| Formula | Symmetry | System | Theory | Remark | Result |
|---|---|---|---|---|---|
| cesium lead indium bromide CsPbInBr₆ | P312, trigonal | - | GGA-PBEsol | doubtful | orientationally averaged effective hole mass (harmonic average) 6.688 m₀ |
| Fe-Ni compound Fe₇Ni₂ | - | (0001) film, about 7 Å thick ({111} on the underlying cubic axes), with Mn for the outermost Fe | LDA | - | density of states within about 0.2 eV of the Fermi energy 1.736 states/eV per atom; spin polarisation near the Fermi level -34.42 %; largest local magnetic moment (spin contribution) 3.672 Bohr magnetons |
| rhombohedral LaFeO3 | R-3c | Ca substituting for La, 12.5% Ca | r²SCAN | - | density of states within about 0.4 eV of the Fermi energy 0.220 states/eV per atom; spin polarisation near the Fermi level -11.73 %; net spin magnetisation per cell 38.23 Bohr magnetons; largest local magnetic moment (spin contribution) 3.936 Bohr magnetons |
| Sc3Pt2Au | P4/mmm | Cu substituting for Pt, 1 in 8 | r²SCAN | - | density of states within about 0.4 eV of the Fermi energy 0.595 states/eV per atom |